Computed values

A substitutional germanium impurity at the oxygen site (GeO) (next to 2 Cu and 1 Mo) in copper molybdate-III in P-1 (1 out of 16) was studied in PBEsol+U (remark: not the ground state), where its density of states within about 0.4 eV of the Fermi level equals 0.066 states/eV per atom, its net spin moment of the cell equals 0.000 μB and its largest spin moment on one atom equals 0.001 μB. Cs2RbAg3As2 (cesium rubidium silver arsenide) in R-3m was studied in DFT-r2SCAN, where its formation energy equals -0.4 eV/atom. Within DFT-r2SCAN, the ordered Cd0.5Hg0.5S (10-10) surface in R-3m (slab thickness = 4.7 Å) is found to have a mean distance to the nearest neighbour of 2.374 Å, a distance between the film's outermost nuclei of 5.025 Å and a shortest distance between two atoms of 2.268 Å. The (101) face of Pd4As (palladium arsenide) in P-421c (slab thickness = 7.6 Å) was studied in DFT-HSE06, where its density of states within about 0.2 eV of the Fermi level equals 0.354 states/eV per atom. the Eu2H3Br (11-20) surface in P-3m1 (slab thickness = 7.9 Å) was studied in DFT-r2SCAN, where its ionization potential equals 1.9 eV. TaMoS2Se2 in P2/m was studied in rev-vdW-DF2, where its volume equals 20 Å³/atom. The (100) face of CsLi2Sb (cesium lithium antimonide) in Pmmn (slab thickness = 4.8 Å) was studied in DFT-HSE06, where its electron affinity equals 1.6 eV. Within DFT-HSE06, a neutral O vacancy in SrRuTeO6 in P312 (27-atom cell) is found to have a calculated widest gap near the Fermi level of 1.944 eV, a calculated gap between filled and empty levels of 1.944 eV, a net spin moment of the cell of 6 μB and a largest spin moment on one atom of 1.290 μB.